Calculated properties

With r2SCAN+rVV10, we obtain for polar orthorhombic (Pca21) ZrO2 with N on 1.56% of the anion sites and F on 1.56% of the anion sites (stress-free, Zr32O62NF cell, uniform polarization reversal with oxygen crossing the cation planes, through Pbcm) a mean travel of the anions relative to the cations of 0.701 Å and an effective charge of an anion over its travel of -1.99 e.
With r2SCAN+rVV10, we obtain for polar Pca2₁ Hf0.5Zr0.5O2 containing Mg on 6.25% of cation sites together with compensating O-site vacancies on 3.12% of O sites ((111) film at 0% biaxial strain, one quasi-random Hf15Zr15Mg2O62 cell, uniform polarization reversal with the polar and spacer layers swapping roles) a mean travel of the anions relative to the cations of 0.491 Å and an effective charge of an anion over its travel of -1.97 e.
With r2SCAN+rVV10, we obtain for polar orthorhombic (Pca21) HfO2 with La on 12.5% of the cation sites and compensating vacancies on 3.12% of the O sites ((001) film at 0% biaxial strain, one quasi-random Hf28La4O62 cell, uniform polarization reversal with oxygen crossing the cation planes, through Pbcm) (remark: includes an atom's hop to another site) a mean travel of the anions relative to the cations of 0.814 Å and an effective charge of an anion over its travel of -2.01 e.
With r2SCAN+rVV10, we obtain for polar Pca2₁ ZrO2 containing La on 6.25% of cation sites together with compensating O-site vacancies on 1.56% of O sites ((111) film at +1% biaxial strain, one quasi-random Zr30La2O63 cell, uniform polarization reversal through the tetragonal structure) (remark: the tetragonal structure is distorted) a mean travel of the anions relative to the cations of 0.494 Å and an effective charge of an anion over its travel of -1.96 e.
Calculations on polar Pca2₁ ZrO2 with cation-site fractions of 6.25% Ge and 6.25% Sn (stress-free, one quasi-random Zr28Ge2Sn2O64 cell, uniform polarization reversal through the tetragonal structure) with r2SCAN+rVV10 yield a mean travel of the anions relative to the cations of 0.429 Å and an effective charge of an anion over its travel of -1.93 e.
With r2SCAN+rVV10, we obtain for polar orthorhombic (Pca21) ZrO2 with La on 6.25% of the cation sites and Ta on 6.25% of the cation sites ((001) film at -2% biaxial strain, one quasi-random Zr28La2Ta2O64 cell, uniform polarization reversal with oxygen crossing the cation planes, through Pbcm) a mean travel of the anions relative to the cations of 0.708 Å and an effective charge of an anion over its travel of -1.96 e.
Calculations on polar orthorhombic (Pca21) Hf0.25Zr0.75O2 with Al on 6.25% of the cation sites and compensating vacancies on 1.56% of the O sites (stress-free, one quasi-random Zr23Hf7Al2O63 cell, uniform polarization reversal with the polar and spacer layers swapping roles) with r2SCAN+rVV10 yield a mean travel of the anions relative to the cations of 0.431 Å and an effective charge of an anion over its travel of -1.97 e.
Calculations on polar Pca2₁ Hf0.5Zr0.5O2 with cation-site fractions of 3.12% Ba and 6.25% Ta (stress-free, one quasi-random Zr15Hf14Ta2BaO64 cell, uniform polarization reversal through the tetragonal structure) with r2SCAN+rVV10 yield a mean travel of the anions relative to the cations of 0.583 Å and an effective charge of an anion over its travel of -1.96 e.
Calculations on polar orthorhombic (Pca21) ZrO2 with Al on 3.12% of the cation sites and Cl on 1.56% of the anion sites (stress-free, one quasi-random Zr31AlO63Cl cell, uniform polarization reversal with oxygen crossing the cation planes, through Pbcm) with r2SCAN+rVV10 yield a mean travel of the anions relative to the cations of 0.746 Å and an effective charge of an anion over its travel of -1.99 e.
Calculations on polar orthorhombic (Pca21) ZrO2 with Mg on 6.25% of the cation sites and Ta on 12.5% of the cation sites (stress-free, one quasi-random Zr26Ta4Mg2O64 cell, uniform polarization reversal through the tetragonal structure) with r2SCAN+rVV10 yield a mean travel of the anions relative to the cations of 0.549 Å and an effective charge of an anion over its travel of -1.97 e.
With r2SCAN+rVV10, we obtain for Ce-substituted Pca2₁ HfO2, 6.25% of cation sites ((001) film at +3% biaxial strain, one quasi-random Hf30Ce2O64 cell, uniform polarization reversal with oxygen crossing the cation planes, through Pbcm) a mean travel of the anions relative to the cations of 0.769 Å and an effective charge of an anion over its travel of -2.13 e.
With r2SCAN+rVV10, we obtain for wurtzite Zn0.67Mg0.33O with Si on 2.08% of the cation sites and compensating vacancies on 2.08% of the cation sites (stress-free, one quasi-random Zn30Mg16SiO48 cell, uniform polarization reversal through the layered hexagonal structure) a mean travel of the anions relative to the cations of 1.193 Å and an effective charge of an anion over its travel of -2.00 e.
With r2SCAN+rVV10, we obtain for AlN (wurtzite), Mg content 16.7% and Hf content 16.7% of cation sites ((0001) film at -3% biaxial strain, one quasi-random Al32Mg8Hf8N48 cell, uniform polarization reversal through the layered hexagonal structure) a mean travel of the anions relative to the cations of 1.269 Å and an effective charge of an anion over its travel of -2.91 e.
With r2SCAN+rVV10, we obtain for polar orthorhombic (Pca21) ZrO2 with Ti on 12.5% of the cation sites ((111) film at -2% biaxial strain, one quasi-random Zr28Ti4O64 cell, uniform polarization reversal with oxygen crossing the cation planes, through Pbcm) a mean travel of the anions relative to the cations of 0.664 Å and an effective charge of an anion over its travel of -2.01 e.
Calculations on polar Pca2₁ ZrO2 containing Pr on 6.25% of cation sites together with compensating O-site vacancies on 1.56% of O sites (stress-free, one quasi-random Zr30Pr2O63 cell, uniform polarization reversal with the polar and spacer layers swapping roles) with r2SCAN+rVV10 yield a mean travel of the anions relative to the cations of 0.513 Å and an effective charge of an anion over its travel of -1.97 e.
Calculations on AlN (wurtzite), Ca content 16.7% and Zr content 16.7% of cation sites ((0001) film at -1% biaxial strain, one quasi-random Al32Ca8Zr8N48 cell, uniform polarization reversal through the layered hexagonal structure) with r2SCAN+rVV10 yield a mean travel of the anions relative to the cations of 1.177 Å and an effective charge of an anion over its travel of -2.99 e.
Calculations on polar Pca2₁ HfO2 containing Ca on 6.25% of cation sites together with compensating O-site vacancies on 3.12% of O sites ((111) film at -2% biaxial strain, one quasi-random Hf30Ca2O62 cell, uniform polarization reversal with oxygen crossing the cation planes, through Pbcm) with r2SCAN+rVV10 yield a mean travel of the anions relative to the cations of 0.670 Å and an effective charge of an anion over its travel of -2.00 e.
Calculations on GaN (wurtzite), Zn content 8.33% and Sn content 8.33% of cation sites (stress-free, one quasi-random Ga40Zn4Sn4N48 cell, uniform polarization reversal through the layered hexagonal structure) with r2SCAN+rVV10 yield a mean travel of the anions relative to the cations of 1.277 Å and an effective charge of an anion over its travel of -2.98 e.
With r2SCAN+rVV10, we obtain for polar orthorhombic (Pca21) HfO2 with Sr on 3.12% of the cation sites, compensating vacancies on 1.56% of the O sites and uncompensated vacancies on 3.12% of the O sites (stress-free, one quasi-random Hf31SrO61 cell, uniform polarization reversal with oxygen crossing the cation planes, through Pbcm) a mean travel of the anions relative to the cations of 0.702 Å and an effective charge of an anion over its travel of -2.04 e.
Calculations on polar orthorhombic (Pca21) HfO2 with Al on 6.25% of the cation sites and V on 6.25% of the cation sites (stress-free, one quasi-random Hf28Al2V2O64 cell, uniform polarization reversal through the tetragonal structure) with r2SCAN+rVV10 (remark: the tetragonal structure is distorted) yield a mean travel of the anions relative to the cations of 0.376 Å and an effective charge of an anion over its travel of -1.91 e.
With r2SCAN+rVV10, we obtain for polar orthorhombic (Pca21) Hf0.75Zr0.25O2 with Ca on 3.12% of the cation sites and compensating vacancies on 1.56% of the O sites (stress-free, one quasi-random Hf23Zr8CaO63 cell, uniform polarization reversal with oxygen crossing the cation planes, through Pbcm) a mean travel of the anions relative to the cations of 0.697 Å and an effective charge of an anion over its travel of -2.02 e.
Calculations on AlN (wurtzite), Ca content 16.7% and Hf content 16.7% of cation sites ((0001) film at -2% biaxial strain, one quasi-random Al32Ca8Hf8N48 cell, uniform polarization reversal through the layered hexagonal structure) with r2SCAN+rVV10 yield a mean travel of the anions relative to the cations of 1.238 Å and an effective charge of an anion over its travel of -2.96 e.
Calculations on polar orthorhombic (Pca21) ZrO2 with Y on 6.25% of the cation sites and Cl on 3.12% of the anion sites (stress-free, one quasi-random Zr30Y2O62Cl2 cell, uniform polarization reversal with oxygen crossing the cation planes, through Pbcm) with r2SCAN+rVV10 yield a mean travel of the anions relative to the cations of 0.675 Å and an effective charge of an anion over its travel of -2.00 e.
Calculations on wurtzite GaN with Ca on 8.33% of the cation sites and Zr on 8.33% of the cation sites ((0001) film at +2% biaxial strain, one quasi-random Ga40Ca4Zr4N48 cell, uniform polarization reversal through the layered hexagonal structure) with r2SCAN+rVV10 yield a mean travel of the anions relative to the cations of 1.145 Å and an effective charge of an anion over its travel of -3.08 e.
Calculations on polar orthorhombic ZrO2 (space group Pca2₁) ((101) film at +2% biaxial strain, uniform polarization reversal with oxygen crossing the cation planes, through Pbcm) with r2SCAN+rVV10 yield a mean travel of the anions relative to the cations of 0.745 Å and an effective charge of an anion over its travel of -2.04 e.
With r2SCAN+rVV10, we obtain for AlN (wurtzite), Zn content 25% and Sn content 25% of cation sites (stress-free, one quasi-random Al24Zn12Sn12N48 cell, uniform polarization reversal through the layered hexagonal structure) a mean travel of the anions relative to the cations of 1.265 Å and an effective charge of an anion over its travel of -2.96 e.
Calculations on ZnO (wurtzite), Na content 25% and Al content 25% of cation sites (stress-free, one quasi-random Zn24Na12Al12O48 cell, uniform polarization reversal through the layered hexagonal structure) with r2SCAN+rVV10 yield a mean travel of the anions relative to the cations of 1.172 Å and an effective charge of an anion over its travel of -2.01 e.